* Hf$_{5}$MnTe$_{2}$ (I4/mcm, no. 140): r2SCAN+rVV10 energy of formation -0.4 eV/atom
* Li5Mn4Ni3Sn4 (P-43m): r2SCAN energy of formation -0.3 eV/atom
* LaPtAl$_{2}$Ge (I4mm, no. 107): PBE energy of formation -1.0 eV/atom
* Li$_{4}$Cu$_{2}$Se$_{3}$ (P-3m1, no. 164): r2SCANh energy of formation -1.0 eV/atom
* Ti$_{2}$W$_{4}$Ni$_{3}$B$_{6}$ (Immm, no. 71): r2SCAN energy of formation -0.6 eV/atom
* BiNiReO$_{6}$ (Cc, no. 9): r2SCAN+U energy of formation -1.6 eV/atom
* Co2PdPt2 (P41212): r2SCAN energy of formation -0.1 eV/atom
* SiS$_{2}$ (Pa-3, no. 205): rev-vdW-DF2 energy of formation -0.2 eV/atom; vs experiment: SiS2 (Ibam): formation enthalpy -250.6 kJ/mol (298 K)
* RbAuI$_{2}$ (I-42m, no. 121): r2SCAN+rVV10 energy of formation -0.9 eV/atom
* CaBeSiO$_{4}$ (I-4, no. 82): r2SCAN energy of formation -3.2 eV/atom
* PdF$_{2}$ (Immm, no. 71): r2SCAN energy of formation -1.3 eV/atom; vs experiment: PdF2 (phase not stated): formation enthalpy -1.619 eV/atom (298.15 K)
* CoTeO$_{4}$ (Pnc2, no. 30): r2SCAN+rVV10 energy of formation -1.2 eV/atom
* CsScI3 (P63/mmc): r2SCAN+rVV10 energy of formation -1.5 eV/atom
* Nb$_{2}$I$_{5}$Cl (P-1, no. 2): r2SCAN+rVV10 energy of formation -0.8 eV/atom
* Ac$_{8}$Co$_{7}$TeO$_{24}$ (R-3, no. 148): r2SCAN+U energy of formation -2.6 eV/atom
* ScTaO$_{4}$ (P-1, no. 2), nonmagnetic calculation: r2SCAN energy of formation -3.5 eV/atom